First-principles data

* Si₃CGe₂ (P3m1, trigonal): DFT-LDA density of states within about 0.2 eV of the Fermi energy 0.140 states/eV per atom
* Ca2PtZn (Amm2): GGA-PBE density of states within about 0.2 eV of the Fermi energy 0.567 states/eV per atom, mean Fermi velocity ⟨vF⟩ 4.848 10⁵ m/s